tetragonal CrNi₆As [P4/mmm, tetragonal], on the lattice of CrNi6Sb; GGA-PBEsol; magnetic moment 0.32 μB per atom
tetragonal Ta₃VO₈ [I4̄2m, tetragonal]; r²SCAN; magnetic moment 0.33 μB per atom
tetragonal Fe₃Co₃Ni [I4mm, tetragonal], +2.4% biaxial strain in the (110) plane, other dimensions held; HSE; magnetic moment 2.21 μB per atom
bcc Fe [Im3̄m, cubic], +3% biaxial strain in the (110) plane; LDA; magnetic moment 2.07 μB per atom; vs measured: unstrained Fe (Im-3m): saturation moment per atom 2.22 μB (ground state)
SrEu4Mg [P4/mmm], on the lattice of SrCa4Mg; GGA-PBEsol; magnetic moment 5.02 μB per atom
CaLaGdCu6 [P6/mmm]; HSE; magnetic moment 0.86 μB per atom
orthorhombic CrBrI₂ [Ama2, orthorhombic]; HSE (remark: not the ground state); magnetic moment 0.75 μB per atom
V6AlSn [Pm-3]; MS-PBEl; magnetic moment 0.32 μB per atom